Simulation summary

The (11-23) surface of Fe4AlSi3 (R3) was studied in r2SCAN, where its molecular NH3 adsorption energy (DFT, r2SCAN) equals -1.08 eV.

Within r2SCAN, the (10-110) LaZr4C2N3 surface (R-3m) is found to have a molecular NH3 adsorption energy (DFT, r2SCAN) of -0.80 eV.